nickel monoaluminide in Pm3̄m, fluorine-oxygen complex with each atom occupying its own nickel vacancy in an off-centre position, CsCl prototype, supercell of 108 sites, d = 4.70 Å, d_site = 2.86 Å, no host neighbours in common, F next to 2 Al, O next to 4 Al and 1 Ni / DFT (r2SCAN) (remark: not checked against measurements; may include binding to the vacancies beside the guests; the interaction reaches far, so further shells and periodic images may matter) / binding energy (positive if they attract): -0.387 eV
ruthenium in P6₃/mmc, pair of substitutional silicon (replacing ruthenium) and interstitial carbon atoms, 96-site cell, d_pair = 3.37 Å, 3 host neighbors in common, CN(C–Ru) = 6 / RPBE on rescaled r2SCAN geometries (remark: not checked against measurements; the interaction reaches far, so further shells and periodic images may matter) / binding energy (positive if they attract): 0.100 eV
molybdenum in Im3̄m, pair of substitutional titanium (replacing molybdenum) and interstitial boron atoms, 108-site cell, d_pair = 3.50 Å, 2 host neighbors in common, CN(B–Mo) = 6 / PBEsol on rescaled r2SCAN geometries (remark: not checked against measurements; the interaction reaches far, so further shells and periodic images may matter) / binding energy (positive if they attract): 0.061 eV
isolated Cs atom on substrate-free 1T-ZrS₂ single layer with a cross-layer S vacancy pair on nearest-neighbour top and bottom sites / r2SCAN+rVV10 (remark: this method missed its lab check; the empty opening is metastable) / binding energy (at its deepest site, against the free atom, positive if bound): 2.84 eV / energy relative to the free atom (at the transition state for passing through): 0.02 eV / energy relative to bulk Cs (at its deepest site): -2.07 eV / energy relative to bulk Cs (at the transition state for passing through): 0.80 eV / energy relative to an adatom on the pristine sheet (at its deepest site): 0.37 eV / energy relative to an adatom on the pristine sheet (at the transition state for passing through): 3.23 eV
one K atom on free-standing monolayer 1H-MoSe2 with a vacancy of one Mo and all its six Se neighbours / RPBE on r2SCAN+rVV10 geometries (remark: the same calculation in r2SCAN+rVV10 missed its lab check; the empty opening is metastable) / binding energy (at its deepest site, against the free atom, positive if bound): 3.07 eV / energy relative to the free atom (at the transition state for passing through): -2.04 eV / energy relative to an adatom on the pristine sheet (at its deepest site): -2.20 eV / energy relative to an adatom on the pristine sheet (at the transition state for passing through): -1.17 eV
lone Na adatom on a suspended 1H-MoS₂ sheet, one layer thick, strained 6% in biaxial tension, with two nearest S vacancies on opposite surfaces / RPBE on r2SCAN+rVV10 geometries (remark: the same calculation in r2SCAN+rVV10 missed its lab check) / binding energy (at its deepest site, against the free atom, positive if bound): 2.21 eV / energy relative to an adatom on the pristine sheet (at its deepest site): -0.48 eV
isolated Re atom on substrate-free 1T-PtS₂ single layer with a cross-layer S vacancy pair on nearest-neighbour top and bottom sites / RPBE on r2SCAN+rVV10 geometries (remark: the same calculation in r2SCAN+rVV10 missed its lab check; the empty opening is metastable; a lower state that displaces an atom of the sheet isn't counted) / binding energy (at its deepest site, against the free atom, positive if bound): 4.66 eV
individual Sb atom on a free-standing 1H-MoTe₂ membrane with a single-atom Mo vacancy / rev-vdW-DF2 on r2SCAN+rVV10 geometries (remark: the same calculation in r2SCAN+rVV10 missed its lab check) / binding energy (at its deepest site, against the free atom, positive if bound): 3.30 eV / energy relative to the free atom (at the transition state for passing through): -1.21 eV / energy relative to an adatom on the pristine sheet (at its deepest site): -2.72 eV / energy relative to an adatom on the pristine sheet (at the transition state for passing through): -0.63 eV
CuAl2 in I4/mcm, Si-O pair (Si on Cu's site and interstitial O), θ phase structure, 96-site supercell, 3.09 Å apart, sharing 2 host neighbours, O beside 4 Al / DFT (r2SCAN) (remark: not checked against measurements; the lone Si has another site of nearly the same energy) / binding energy (positive if they attract): 0.007 eV
copper in Fm3̄m, pair of substitutional manganese (replacing copper) and interstitial boron atoms, 108 atoms in the defect-free supercell / DFT (r2SCAN) (remark: not checked against measurements; the lone B has another site of nearly the same energy) / binding energy (of the most stable configuration found, positive if they attract): -0.009 eV
one Zr atom on free-standing pristine monolayer 1T-HfSe2 / RPBE on r2SCAN+rVV10 geometries (remark: the same calculation in r2SCAN+rVV10 missed its lab check; may not be converged) / binding energy (at its deepest site, against the free atom, positive if bound): 4.39 eV / energy relative to the free atom (at the transition state for passing through): -2.52 eV
one Sc atom on free-standing monolayer 1H-MoSe2 with a vacancy of one Mo and three of its Se neighbours (cut from the upper face) / rev-vdW-DF2 on r2SCAN+rVV10 geometries (remark: the same calculation in r2SCAN+rVV10 missed its lab check) / binding energy (at its deepest site, against the free atom, positive if bound): 6.18 eV / energy relative to an adatom on the pristine sheet (at its deepest site): -4.30 eV
one Re atom on free-standing monolayer 1H-MoSe2 with a vacancy of one Mo and three of its Se neighbours (cut from the upper face) / r2SCAN+rVV10 (remark: this method missed its lab check) / binding energy (at its deepest site, against the free atom, positive if bound): 7.58 eV / energy relative to bulk Re (at its deepest site): 0.38 eV / energy relative to an adatom on the pristine sheet (at its deepest site): -6.26 eV
single Nb atom on freestanding 1T-TiS₂ monolayer with one S vacancy in the top S layer / HSE06+rVV10 on r2SCAN+rVV10 geometries (remark: the same calculation in r2SCAN+rVV10 missed its lab check; a lower state that displaces an atom of the sheet isn't counted; a site away from the opening is lower) / binding energy (at its deepest site, against the free atom, positive if bound): 5.38 eV / energy relative to an adatom on the pristine sheet (at its deepest site): 0.03 eV
iridium in Fm3̄m, pair of substitutional copper (replacing iridium) and interstitial nitrogen atoms, supercell of 108 sites, pair distance 4.25 Å, 1 shared host neighbour, N with 4 neighbouring Ir / DFT (r2SCAN) (remark: not checked against measurements) / binding energy (positive if they attract): 0.074 eV
one F atom on free-standing graphene with a divacancy whose 4 rim atoms are replaced by O / RPBE-D3(0) on r2SCAN+rVV10 geometries (remark: barely checked against measurements) / binding energy (at its deepest site, against the free atom, positive if bound): 2.97 eV / energy relative to ½ F2 (at its deepest site): -2.00 eV / energy relative to an adatom on the pristine sheet (at its deepest site): -1.44 eV
W in Im-3m, C-O pair (interstitial C and interstitial O), 108-site supercell, 2.24 Å apart, sharing 1 host neighbour, C beside 4 W, O beside 4 W / RPBE on rescaled r2SCAN geometries (remark: not checked against measurements; the interaction reaches far, so further shells and periodic images may matter) / binding energy (positive if they attract): -0.677 eV
one Br atom on free-standing graphene with a four-atom hole (one C and its three neighbours) whose 6 rim atoms each carry one H / HSE06-D3(BJ) on r2SCAN+rVV10 geometries (remark: barely checked against measurements) / binding energy (at its deepest site, against the free atom, positive if bound): 1.18 eV / energy relative to ½ Br2 (at its deepest site): -0.03 eV / energy relative to an adatom on the pristine sheet (at its deepest site): -0.60 eV
one Se atom on free-standing graphene with a divacancy whose 4 rim atoms are replaced by N / rev-vdW-DF2 on r2SCAN+rVV10 geometries (remark: barely checked against measurements) / binding energy (at its deepest site, against the free atom, positive if bound): 1.60 eV